At the r²SCAN level, the (101) LaRhGe surface in Pnma, #62 shows a WF of 2.30 eV.
At the PBE level, BaLaS2 in R-3m, #166 shows a crystal density of 4.93 g cm⁻³, a formation energy with respect to competing phases of 33 meV per atom, a cohesion energy of 5.18 eV/atom and a DOS(EF) of 0.44 per eV per atom.
At the HSE06 defect energies in mass action level, 4H-SiC, doped with 10^17.4 cm⁻³ Al, grown at 1200 °C with anion share 1 shows a log10 of the free hole concentration p in cm⁻³ of 16.65 and a μ − μ_sat of -0.663 eV.
According to r2SCAN+U, scaled to measurement, K2ZnF4 in I4/mmm has a r2SCAN+U-derived photon energy of Mn(II) emission of 2.03 eV.
At the r2SCAN+rVV10 level, AgIO4 in I41/a, #88 shows a total magnetic moment per atom of 0.00 μ_B/atom.
According to PBEsol, HfO2: monoclinic HfO2 with 2 C and 2 F added, and 2 O removed, structure e22af7 has an energy referenced to the starting point of -0.53 eV.
At the r²SCAN level, the (101) CaCu2Si2 surface in I4/mmm, #139 shows a surface formation energy of 1.29 J m-2.
At the PBE level, TiRe (B2) with Re richness of 0 shows an avg. surface energy of 1.54 J m-2 and an average of the surface stress of 0.0133 N/m.
At the r²SCAN level, Rb2SiF6 in Fm-3m, #225 shows a crystal density of 3.51 g cm⁻³, a formation energy with respect to competing phases of -85 meV per atom and a cohesion energy of 4.69 eV/atom. As measured, Rb2SiF6 (Fm-3m) has a density of 3.332 g/cm³ (293 K).
At the B3LYP-D3(BJ) level, the compound SiH2(N1CCCCC1)2 at 100 degrees C shows a transition-state energy on oxide of 0.11 eV and a reaction energy on oxide of -0.75 eV.
At the r²SCAN level, the (100) surface of AcThB2C2 in C2/m shows a surface formation energy of 1.37 J m-2.
According to HSE06, Li3LuBr6 in C2, #5 has a calculated band gap Eg of 5.70 eV.